DFT results

single Ti adatom on 3% biaxially tensile-strained Al(111) by transition-state theory on RPBE with r2SCAN+rVV10's prefactor (remark: not checked against measurements; the prefactor is assumed, and may be tenfold off) => rate per path of exchange with a surface atom (25 °C) 8.5e+08 s⁻¹, rate per path of exchange with a surface atom (100 °C) 4.5e+09 s⁻¹, rate per path of exchange with a surface atom (250 °C) 3e+10 s⁻¹, rate per path of exchange with a surface atom (400 °C) 8.6e+10 s⁻¹